Computed values

crystal & space group & case & functional & mean isomer shift against InSb [mm/s] \\
\hline
Ba2CuAuSb2 & P-6m2 & 121Sb Mössbauer spectrum & r2SCAN+rVV10 & 1.38 \\
ScTaRh$_{2}$Sb$_{2}$ & Pmn2$_{1}$, #31 & 121Sb Mössbauer spectrum & r2SCAN & 2.55 \\